{"compound": "baddeleyite (ZrO2)", "system": "zirconium self-interstitial, charge -1, spin 1/2, about C1 symmetry, nucleus: Zr with 7 O at 2.14 to 2.31 Å and 1 Zr at 2.67 Å, with the most spin", "method": "HSE06", "remark": "hardly checked against measurements for such a metal; much of the isotropic part may be the PAW potential's error; the isotropic part is numerically unsure by about 3 MHz; the orbital term is left out, and may be large; the isotropic part lacks core polarization", "principal ⁹¹Zr hyperfine value (smallest in size) [MHz]": -0.05, "principal ⁹¹Zr hyperfine value (middle in size) [MHz]": 12.7, "principal ⁹¹Zr hyperfine value (largest in size) [MHz]": -39.0}